Computed values

Within r2SCAN+rVV10, MgY2N [P63/mmc] is found to have a D(E) averaged from about 0.4 eV below to about 0.4 eV above E_F of 0.823 states/eV per atom.